Calculated properties

Q: What does r2SCAN with HSE06 band edges give for Pr on the Ce site (Pr_Ce) in stetindite (cerium(IV) orthosilicate) (in the growth that favours it most) (remark: further charges may be stable)?
A: The formation energy with Fermi level in mid gap is 0.89 eV.

Q: What does hybrid DFT (HSE06) give for a (011) slab of strontium tin oxide (space group Imma, orthorhombic) (terminated by Sr over 2 O, from the bulk band edges)?
A: The electron affinity is 2.4 eV.